First-principles data

Formula	Symmetry	Theory	Remark	Formation energy referenced to the F-43m phases of InP and InN [meV per atom]
In4PN3	P-43m	WC	doubtful: it includes the strain energy of another functional's geometry	122.2
In4P3N	P-43m	WC	doubtful: it includes the strain energy of another functional's geometry	95.10
In2PN	P-4m2	WC	doubtful: it includes the strain energy of another functional's geometry	143.8